Computed values

crystal  method  remark  thermochemical threshold energy at 0 K [eV]
Br-atom loss on electron ionization of gaseous NHBr2 (products: NHBr⁺ + Br + 2 e⁻)  B2GP-PLYP-D3(BJ)//ωB97X-D3(BJ)  not checked against measurements; a ground state's spin is unsure  11.73